[HSE06+D3] orpiment (As2S3), window: 150 450: dominant Raman peak position (HSE06, 150–450 cm⁻¹ window) = 372 cm⁻¹, Raman scattering efficiency of the strongest peak in the 150–450 cm⁻¹ range (HSE06) = 4143.5 10⁻⁹ per cm and steradian, sum of HSE06 scattering efficiencies of all Raman peaks from 150 to 450 cm⁻¹ excluding longitudinal optical phonons = 11637.3 10⁻⁹ per cm and steradian, fraction of the full spectrum's integrated Raman intensity due to the strongest line from 150 to 450 cm⁻¹, calculated with HSE06 = 33 %, highest Γ-point phonon frequency without LO–TO splitting (HSE06) = 415 cm⁻¹
[HSE06+D3] As2SeS2 (C2/c) (remark: with a line 82% as strong at 273 cm⁻¹): dominant Raman peak position (HSE06, 150–450 cm⁻¹ window) = 363 cm⁻¹